First-principles data

MoReSe4 in P-6m2, #187, external pressure of 2 GPa by SCAN => average DOS within approximately ±0.2 eV of the Fermi level 0.455 states/eV per atom